Calculated properties

crystal & symmetry & method & mean Bader basin volume (Ca) [Å³] & mean Bader basin volume (Ga) [Å³] & mean Bader basin volume (Al) [Å³] \\
\hline
Ca₃Ga₄Al₄ & Immm, no. 71 & DFT (r2SCAN) & 14.4 & 29.9 & 16.2 \\